DFT results

| Formula | Space group | Case | Theory | Result |
|---|---|---|---|---|
| ErPdCu4 | F-43m | Li substituting for Pd, 1 in 4 | PBEsol | electronic DOS in a window of about ±0.4 eV centered on the Fermi energy 1.129 states/eV per atom; spin polarisation near the Fermi level -58.24 %; total spin magnetic moment of the cell 10.56 μ_B; highest spin moment of any atom 2.619 μ_B |
| Sr9In3O2 | P-3m1 | - | HSE06 | electronic DOS in a window of about ±0.4 eV centered on the Fermi energy 0.696 states/eV per atom |